| formula | case | functional | remark | result |
|---|---|---|---|---|
| hydroxylated monoclinic ZrO<sub>2</sub>(-111) with 4.5 bridging OH/nm² | reaction O-Hf(NEtMe)3* + H2O → O-Hf(NEtMe)2(OH)* + HNEtMe (co-reactant's ligand exchange; following O-H* + Hf(NEtMe)4 → O-Hf(NEtMe)3* + HNEtMe; the grafted Hf is bonded to two O of the surface), 1.33 nm² slab cell | HSE06-D3(BJ)//r2SCAN+rVV10 | not checked against measurements | adsorption energy before reaction (negative if bound) -1.22 eV; E<sub>rxn</sub> (separated products vs. separated reactants) -0.63 eV; energy of the separated products relative to the separated reactants, at the best site found -0.73 eV; product-complex energy relative to the separated reactants (products adsorbed, not yet desorbed) -0.73 eV; energy of desorption of the gaseous product 0.10 eV |
| clean Si(001)-2×1 | reaction AsH2C(CH3)3(g) → AsHC(CH3)3* + H* (dissociative adsorption) at the two atoms of one dimer (bare Ge and bare Ge), 2.36 nm² cell | HSE06-D3(BJ)//r2SCAN+rVV10 | not checked against measurements | adsorption energy before reaction (negative if bound) -1.66 eV; E(product) − E(separated reactants) -2.11 eV |
| otherwise hydrogen-covered 4H-SiC(000-1) | reaction AlCl3(g) → AlCl2* + Cl* (dissociative adsorption) at two neighbouring top atoms (bare C and bare C), 0.98 nm² slab cell | HSE06-D3(BJ)//r2SCAN+rVV10 | not checked against measurements | adsorption energy before reaction (negative if bound) -3.58 eV |
| SiO<sub>2</sub> (amorphous, OH surface density 4.1/nm²) | etch step (*O)3Si(OH) + H3PO4(g) → (*O)2Si(OH)(OPO(OH)2) + *OH (H3PO4 breaking the Si-O back bond), scission of the 1.65 Å bond at the Si with starting Si-O bonds of 1.59, 1.62, 1.64 and 1.65 Å, in-plane cell area 1.45 nm² | r2SCAN+rVV10 | not checked against measurements; one patch of a glass that a learned potential made; one site of one small amorphous model; the surface is metastable, as it has a lower form | reactant adsorption energy (negative if bound) -1.47 eV; energy change on forming the product from the separated reactants -1.39 eV; product energy relative to the separated reactants at the best site found -1.69 eV |
| otherwise hydrogen-terminated Ge(001) 2x1 surface | reaction SiH3CH3(g) → SiH2CH3* + H* (dissociative adsorption) at the two atoms of one dimer (bare Ge and bare Ge), 2.56 nm² slab cell | RPBE//r2SCAN+rVV10 | not checked against measurements | adsorption energy before reaction (negative if bound) 0.17 eV; E(product) − E(separated reactants) -0.94 eV |
| otherwise hydrogen-terminated Si(001) 2x1 surface | reaction Ge2H6(g) → GeH3* + GeH3* (dissociative adsorption; GeH3 goes to the Ga atom and GeH3 to the Si atom) at the two atoms of one dimer (bare Si and bare Ga), 2.36 nm² slab cell | r2SCAN+rVV10 | not checked against measurements | adsorption energy before reaction (negative if bound) -0.55 eV; E(product) − E(separated reactants) -1.08 eV |
| clean Si(001)-2×1 | reaction SiH3CH3(g) → SiH2CH3* + H* (dissociative adsorption; SiH2CH3 goes to the As atom and H to the Si atom) at the two atoms of one dimer (bare Si and bare As), 2.36 nm² cell | RPBE//r2SCAN+rVV10 | not checked against measurements | adsorption energy before reaction (negative if bound) -0.04 eV; E(product) − E(separated reactants) -0.71 eV |
| H-covered, 2×2-reconstructed In<sub>0.5</sub>Ga<sub>0.5</sub>P(001) surface | reaction GaCH3(g) + H* → GaH(CH3)* (insertion in a surface bond) at a surface P atom, one H adsorbed on each dimer, 1.28 nm² slab cell | HSE06-D3(BJ)//r2SCAN+rVV10 | not checked against measurements; one random arrangement of the alloy | adsorption energy before reaction (negative if bound) -0.90 eV; E(product) − E(separated reactants) -1.66 eV |